Compound  Space group  Theory  High-energy cut-off of the phonon spectrum [meV]
Ge6Rh7Sc4  Im-3m  r2SCAN  35